Computed values

We ran PBEsol on a TiO₂/HfO₂ superlattice (anatase structure, (001) orientation) (5/1 cation-layer period, stress-free, C2 symmetry) (remark: not checked against measurements; its symmetry isn't settled; a negative frequency is imaginary) and found that its min. optical phonon freq. at Γ (36 atoms/cell, no NAC) is -7 cm⁻¹ and its highest zone-centre optical phonon frequency in the 36-atom cell without LO-TO splitting is 884 cm⁻¹. We ran rev-vdW-DF2 on the dissociation step *CNH → *NH + *C on the Al-terminated (100) facet of NiAl (remark: this method missed its lab check) and found that its activation energy (Ea) relative to the adsorbed reactant state is 1.05 eV. When Cd-doped wurtzite ZnO with Cd on 25% of cation sites ((0001) film, biaxial strain ε = 0%, one Zn₃₆Cd₁₂O₄₈ quasirandom cell, lowest-lying unconstrained +P to −P path found, 48 f.u.) is calculated with r2SCAN+rVV10, the transition-state cell volume normalised by the number of cation sites is 25.69 Å3, the ratio of lattice constants c/a at the transition state is 1.622 and the calculated energy band gap (at the transition state) is 0.76 eV. We ran PBEsol on the polar Pca2₁ phase of ZrO₂ with 6.25 cat.% Sr and 12.5 cat.% Nb (zero stress, one Zr₂₆Nb₄Sr₂O₆₄ special quasirandom structure (SQS)) and found that its mean static relative permittivity at constant strain is 31.3, its εa at fixed strain (static, long axis) is 24.7, its static dielectric tensor component ε22 at constant strain is 35.8 and its ε33^S (static, polar axis c) is 33.3. When gaseous ZnMe(OMe) (name: methoxo(methyl)zinc) is calculated with binary-encounter-Bethe (BEB) theory on Hartree-Fock orbitals with an ωB97M-V threshold (remark: this method missed its lab check), the maximum total EI cross section is 10.2 Å². We ran dielectric-dependent range-separated hybrid r2SCAN on Pd_i (intralayer) in free-standing monolayer 2H-MoSe₂ (remark: the same atoms are lower as another defect; a charge is only barely stable; such values missed their lab check) and found that its (2+/+) defect level above the top of the valence band is 0.11 eV, its (2+/+) defect level below the bottom of the conduction band is 2.33 eV and its ε(+2/+1) vs. vacuum is -5.88 eV. We ran rev-vdW-DF2 on the elementary step *TiBr₄ → *TiBr₃ + *Br on Si-terminated C54-TiSi₂(111) in the presence of 8.8 preadsorbed CH₃ per nm² (lateral cell area: 1.36 nm²) (remark: this method missed its lab check on clean surfaces' barriers; the surface itself rearranges; the layer rearranges into a higher form than its reference, and a lower one may exist; may include a further rebuilding of the surface) and found that its activation energy (Ea) relative to the adsorbed reactant state is 1.50 eV and its saddle-point energy with respect to the gaseous reactant is 0.98 eV. We ran ωB97X-D3(BJ) on the gas-phase ligand exchange Pt(CH3)3Cp + Zn(C2H5)2 → Pt(C2H5)(CH3)2Cp + Zn(C2H5)(CH3) and found that its TS entropy at 298 K and 1 bar relative to separated reactants (singlet pathway, step 2 of 2) is -223.2 J/(mol K) and its ΔZPE‡ relative to separated reactants (singlet path, step 2 of 2) is 2.8 kJ mol⁻¹. We ran rev-vdW-DF2 on an ordered monolayer of the phosphonic acid C8H19O3P (R-PO(OH)2 → RPO3H* + ½ H2, R = octyl) on Pd(111) (clean surface) (2-molecule cell, 4.36 molecules/nm²) (remark: not checked against measurements; r2SCAN+rVV10's magnetism here may be an artefact) and found that its reaction energy per molecule relative to the uncoated surface and gas-phase molecules (negative = favorable) is -1.55 eV, its monolayer formation energy per unit area from the uncoated surface and the gas (negative if favourable) is -6.7 eV/nm² and its work function of the surface without the monolayer is 5.56 eV. When Tc on Ti's site in tetragonal SrTiO3 (space group I4/mcm) (charge 0, spin 3/2, about C1 symmetry, nucleus: O with 1 Tc at 1.97 Å, 1 Ti at 1.99 Å and 3 Sr at 2.65 to 2.77 Å, 1.97 Å from the atom with the most spin) is calculated with r2SCAN on HSE06 geometries (remark: some of the distortion may be the host's own; in a test radical the isotropic part was over 25% off the all-electron value), the a_iso(¹⁷O) is -3.71 MHz and the uniaxial hyperfine constant b of the oxygen-17 nucleus (A∥ = a + 2b) is 2.81 MHz. When free-standing GeO₂ in the rutile structure (P42/mnm, (110) slab, thickness = 4 cation layers) (1 O per face swapped for 2 Cl each, both faces, 2×1 cell of area 36 Å²) is calculated with r2SCAN+rVV10 (remark: not checked against measurements), the ECN of cation layer 1 from each surface, averaged over the two sides is 5.5 and the ECN of cation layer 2 from each surface, averaged over the two sides is 5.9. We ran r2SCAN + T-matrix and Boltzmann transport on W_{Si} in 3C-silicon carbide (space group F4̄3m, No. 216) (q = +1, S = 1/2, no scattering by free electrons or holes) (remark: this method missed its lab check on dopants that give free carriers; the defect's scattering is probably a little low; leaves out scattering by the defect's spin or reorientation; the force constants are rough) and found that its number density of defects degrading the 300 K lattice thermal conductivity by 10% is 9.8e+17 cm⁻³ and its number density of defects degrading the 300 K lattice thermal conductivity by 50% is 2.8e+19 cm⁻³. We ran r2SCAN + Landauer transport on Ag at the Σ9 (114)[11̄0] symmetric tilt grain boundary in fcc Cu (substituted for Cu, areal solute concentration 0.92 atoms/nm²) (remark: this method missed its lab check on pure metals' clean boundaries; a lower structure may exist; may not be converged) and found that its additional specific resistance due to the solute is 0.003 fΩ m², its area-specific resistance is 0.121 fΩ m², its mean reflection coefficient for electrons is 12.0 % and its ballistic Landauer conductance per unit area is 0.9961 ×10¹⁵ S/m². When interstitial H near the orthorhombic HfO₂(100)/amorphous Al₂O₃ interface (1.5 Å into the orthorhombic HfO2 from interface 1, bonded to 1 Hf + 1 O at charge +1, bonded to 2 Hf at charge -1) is calculated with HSE06 (remark: one site in one model), the total spin moment in charge state +1 is 0.00 μ_B, the nearest-neighbor distance of the H atom, to O, charge state +1 is 1.008 angstrom and the q_IAO(H), charge state +1 is 0.35 e. We ran PBEsol on HSE06 geometries on Nb on Zr's site next to a vacancy of O in monoclinic ZrO2 (space group P21/c) (charge 0, spin 1/2, on the O site with 4 Zr at a mean 2.21 Å, about C1 symmetry, nucleus: Zr with 6 O at 2.03 to 2.31 Å, 3.35 Å from the atom with the most spin) (remark: not checked against measurements) and found that its ⁹¹Zr quadrupole coupling constant CQ is -27.2 MHz. When Clᵢ in dinickel silicide (space group Pnma, No. 62) (HCl/H₂ atmosphere at 1 bar per gas, in the absence of compound formation) is calculated with PBEsol on rescaled r2SCAN geometries (remark: not checked against measurements; the small cell strains the interstitial, raising its energy), the log10 of the equilibrium concentration of dissolved Cl in atoms per host atom at 100 °C is -95.1, the log10 of the equilibrium concentration of dissolved Cl in atoms per host atom at 400 °C is -55.2 and the log10 of the equilibrium concentration of dissolved Cl in atoms per host atom at 800 °C is -36.6. We ran r2SCAN on HSE06 geometries on Ga on Mg's site next to Li on Mg's site in MgO (space group Fm-3m) (charge +1, spin 1/2, about Cs symmetry) (remark: HSE06, which gave the structure, may spread the hole too far) and found that its net unpaired spin on all gallium atoms combined is 0.00 electrons, its net unpaired spin on all lithium atoms combined is 0.00 electrons, its net unpaired spin on all magnesium atoms combined is -0.03 electrons and its net unpaired spin on all oxygen atoms combined is 1.03 electrons. When interstitial Pt in alpha-Al2O3 (space group R-3c) (net spin 0 μB at charge 0 and 1 μB at charge -1, in a metastable form at charge 0) is calculated with HISS (remark: one charge is never the lowest (negative U)), the ΔQ in the one-dimensional configuration coordinate diagram (0/-1) is 7.74 amu^½ Å and the largest atomic displacement between the 0 and -1 charge states is 0.65 angstrom. We ran PBE0-D3(BJ) on r2SCAN+rVV10 geometries on the reaction Si-O + H2 → Si-H + H-O of one molecule with one Si-O bond in densified vitreous SiO₂ (one bond chosen for product stability, 1.65 Å long, coordination 4 O at the attacked Si and 2 Si at the leaving O, angle at that O 124°) (remark: the same calculation in r2SCAN+rVV10 missed its lab check on reaction energies; the glass is a bond-switching model) and found that its energy of reaction from the separated gas molecule and glass, negative when energetically favored is 0.24 eV. We ran transition-state theory on r2SCAN on r2SCAN+rVV10 geometries on one triplet O2 molecule in TiO₂ with an amorphous structure (remark: not checked against measurements; a learned potential made the glass; the search can miss sites where the gas takes an electron or reacts; uncertain by an order of magnitude or more; a real film may be far more permeable; in some cells what the saddle joins is unconfirmed, or the gas is partly an ion, which semilocal DFT favours, or some of the gas's spin passes to the glass, or the barrier is only a lower bound for its path, or a lower path may be missing, or the top is approximate, as no saddle converged) and found that its dilute-gas permeability at 25 °C (log10 of the value in mol/(m s Pa), median of 5 cells) is -76.0, its dilute-gas permeability at 200 °C (log10 of the value in mol/(m s Pa), median of 5 cells) is -53.7 and its dilute-gas permeability at 400 °C (log10 of the value in mol/(m s Pa), median of 5 cells) is -42.3. We ran rev-vdW-DF2//r2SCAN+rVV10 on the ligand transfer F* + HI → I* + HF, which hands I to a top Ga atom (originally bonded to 5 F) on GaF3(01-12) at its fivefold site (2.01 nm² cell) (remark: not checked against measurements; the product has a lower form) and found that its reaction energy at infinite separation of both reactants and products is 0.48 eV and its desorption energy of the volatile product is 0.65 eV. We ran HSE06-D3(BJ)//r2SCAN+rVV10 on the reaction Zr(acnac)* + F* + Hacnac(g) → Zr(acnac)2* + HF(g) (acnac = 4-iminopent-2-en-2-olate) at a top Zr atom (originally bonded to 6 F) on β-ZrF₄(100) slab (A = 1.54 nm² per surface cell) (remark: not checked against measurements; a state may be metastable; crowded by its periodic images) and found that its reaction energy of the ligand's uptake is 0.31 eV. When the elementary step CH₃NH₂* → CH₂NH₂* + H* at the Si/Ti-terminated (0001) surface of Ti₅Si₃ is calculated with rev-vdW-DF2 (remark: this method missed its lab check; the program warned about an electronic state), the activation energy (Ea) relative to the adsorbed reactant state is 0.54 eV and the saddle-point energy with respect to the gaseous reactant is -0.89 eV. When the reaction SiCH3* → CH3* + Si* on Si-terminated HfSi(210) (axes b < c < a) is calculated with r2SCAN+rVV10//rev-vdW-DF2 (remark: the same calculation in rev-vdW-DF2 missed its lab check), the activation energy (Ea) relative to the adsorbed reactant state is 0.78 eV. We ran optB86b-vdW on r2SCAN geometries on vacancy-mediated migration of Li in titanium diboride (space group P6/mmm, No. 191) (Ti-site substitutional–vacancy pair, vacancy also on the Ti site) (remark: the same calculation in r2SCAN missed its lab check; may not be converged with the cell's size) and found that its extrinsic diffusion activation energy (fixed vacancy concentration) is 5.33 eV. When Co_{Al} in rhombohedral lanthanum aluminate (spin state with total moment 0 μB for defect charge 0 and 1 μB for defect charge -1, metastable form of the defect at charge -1) is calculated with HISS (remark: a lower electronic state was found), the ΔQ in the one-dimensional configuration coordinate diagram (0/-1) is 1.74 amu^½ Å and the largest atomic displacement between the 0 and -1 charge states is 0.12 angstrom. We ran DD-PBE0 + transition-state theory with r2SCAN prefactors on oxygen vacancy in 1:2:1 amorphous In-Ga-Zn oxide (In:Ga:Zn cation ratio) (site-averaged) (remark: a learned potential made the glass; not checked against measurements) and found that its log10(k/s⁻¹) for the lowest-barrier vacancy jump at 100 °C, q = +2 is 4.5. We ran r2SCAN on an O atom (bonded to 2 Ga and 1 Zn; 3.55 Å from the defect) at an O vacancy (charge 0; the missing O was bonded to 1 Ga and 3 Zn; nearest metals Zn at 1.5 Å, Zn at 1.6 Å, Zn at 1.9 Å, Ga at 1.9 Å and Zn at 3.7 Å) in amorphous gallium-zinc oxide (1:1 Ga:Zn) (remark: not checked against measurements; a learned potential made the glass; with the core hole its sign may differ) and found that its O 1s binding energy shift in the initial-state approximation, relative to the O mean in the pristine film is 0.09 eV and its initial-state ΔBE(O 1s) vs. the same atom without the defect is -0.09 eV. When the etch reaction HfF4(s) + 4 CH3SH(g) → Hf(SCH3)4(g) + 4 HF(g) of bulk HfF4 (space group C2/c) is calculated with HSE06-D3(BJ)//r2SCAN+rVV10 (remark: only r2SCAN+rVV10 has a lab check's verdict), the overall reaction energy per atom removed is 5.62 eV. We ran harmonic transition-state theory on rev-vdW-DF2 on the reaction Cu(hfac)(vtms)* + H* → Cu(vtms)* + Hhfac* on Al-terminated θ-CuAl2(001) precovered with 13.7 H per nm² (1.83 nm² cell, Hhfac: hexafluoroacetylacetone (enol), hfac: hexafluoroacetylacetonate, vtms: vinyltrimethylsilane, SiC5H12) (remark: this method missed its lab check on clean surfaces' barriers; the surface itself rearranges; the layer rearranges into a higher form than its reference, and a lower one may exist; it may split as it lands; may include a further rebuilding of the surface; may be too fast, as any rise to the separated fragments isn't counted) and found that its log10 k_fwd (s⁻¹ per site, unit coverages) at 200 °C is -6.3, its log10 k_fwd (s⁻¹ per site, unit coverages) at 300 °C is -2.8 and its log10 k_fwd (s⁻¹ per site, unit coverages) at 400 °C is -0.3. When a Si atom (bonded to 1 H at 1.70 Å and 4 Si at 2.35 to 2.54 Å; bonded to the added H; 0.9 Å into the Si from the interface) at interstitial H (charge -1; 1.9 Å into the Si from the interface) in a stack of Si/Si₀.₇₅Ge₀.₂₅(001) pseudomorphic heterostructure is calculated with HSE06 (remark: one small model of the interface), the ground-state intrinsic atomic orbital (IAO) charge on the silicon atom is 0.07 e. We ran PBEsol ΔSCF on r2SCAN+rVV10 geometries on a Zr atom (bonded to 4 N, and to 2 F of the surface) of intact adsorbed Zr(NMe2)4 on fluorinated monoclinic HfO2(-111), with 18.3 F per nm² (coverage 0.76 per nm²) (remark: not checked against measurements; the surface is metastable, as it has a lower form; a bond of the surface opens; less sure for a transition metal in a compound) and found that its Zr 3d5/2 binding energy shift referenced to Zr bonded to 4 N in gas-phase tetrakis(dimethylamido)zirconium is 2.47 eV.